DFT results

Pd incorporated on the Sb sublattice in rhombohedral antimony(III) telluride was studied in HSE06 (remark: a further charge may be stable; this method missed its lab check), where its highest stable charge state equals 0.00 e.
Interstitial Cu in rock-salt PbSe [Fm-3m] was studied in r2SCAN+rVV10 with HSE06 band edges (remark: a lower state may be missing; this method missed its lab check), where its highest stable charge state equals 1 e and its q_min (lowest stable charge state) equals 0.00 e.
Sb incorporated on the P sublattice in ordered In0.5Al0.5P [P-4m2] was studied in r2SCAN with HSE06 band edges, where its highest stable charge state equals 1 e and its q_min (lowest stable charge state) equals 0.00 e.
Li incorporated on the La sublattice in rhombohedral LAO [R-3c] was studied in DD-RSH-CAM (remark: a further charge may be stable), where its highest stable charge state equals 0.00 e and its q_min (lowest stable charge state) equals -2 e.
Within DD-RSH-CAM, Hf incorporated on the Ga sublattice in luzonite Ga0.75Al0.25As [P-43m] (alloy with an ordered atomic arrangement) (remark: this method missed its lab check) is found to have a highest stable charge state of 1 e and a q_min (lowest stable charge state) of 0.00 e.
Within r2SCAN with HSE06 band edges, Cd on Hf's site in HfZrO4 [P21] (an ordered alloy) (remark: a further charge may be stable) is found to have a highest stable charge state of 0.00 e and a q_min (lowest stable charge state) of -2 e.
B incorporated on the Zn sublattice in ordered ZnSe0.25S0.75 [P-43m] (alloy with an ordered atomic arrangement) was studied in HSE06 (remark: this method missed its lab check), where its highest stable charge state equals 1 e.
Within DD-RSH-CAM, Mn on B's site in BN [F-43m] (remark: this method missed its lab check) is found to have a highest stable charge state of 2 e and a q_min (lowest stable charge state) of -1 e.
Nb incorporated on the Mg sublattice in ordered Mg0.125Zn0.875Se [F-43m] (alloy with an ordered atomic arrangement) was studied in r2SCAN with HSE06 band edges (remark: a charge may not be stable; a further charge may be stable), where its highest stable charge state equals 3 e.